Computed values

When GaAlO3 (R3c) is calculated with GGA-PBE, the total energy with respect to the R32-ordered phase is -6.400 meV per atom.